First-principles data

According to transition-state theory on r²SCAN+rVV10 (no better than guessing on published processes), the initial uptake of MoCl5 after the inhibitor (dimethylamino)trimethylsilane (100 Pa; a layer with a one-molecule gap in each cell wherever it stays) on 2×1 reconstruction of Si(100) saturated with one H per dimer atom, compared against amorphous SiO2 carrying 4.1 OH per nm² (P_prec = 10 Pa) (remark: this method missed its lab check on sticking probabilities; first steps on ideal surfaces, not a film's selectivity; one patch of a glass that a learned potential made; the slab has a lower form; this approach missed its lab check on selectivity) has a log10 of the uptake rate on H-terminated Si over that on SiO2 (250 °C) of 1.4.